Interstitial H in Cd2(SO4)(OH)2 (space group C2/c) was studied in HSE06, where its (−/+) defect level above the top of the valence band equals 3.85 eV and its (−/+) defect level below the bottom of the conduction band equals 0.72 eV.
The point defect S_Ga in orthorhombic GaAgS2 was studied in r2SCAN with HSE06 band edges, where its (3−/2−) defect level above the top of the valence band equals 2.36 eV and its (3−/2−) defect level below the bottom of the conduction band equals 0.02 eV.
Within HSE06, interstitial H in SiC (space group P3m1) is found to have a (−/+) defect level above the top of the valence band of 1.74 eV and a (−/+) defect level below the bottom of the conduction band of 0.89 eV.
Within r2SCAN with HSE06 band edges, the point defect Ta_i in fergusonite TaLuO4 (space group C2/c) is found to have a (0/+) defect level above the top of the valence band of 4.31 eV, a (0/+) defect level below the bottom of the conduction band of 1.41 eV, a (−/0) defect level above the top of the valence band of 4.65 eV and a (−/0) defect level below the bottom of the conduction band of 1.07 eV.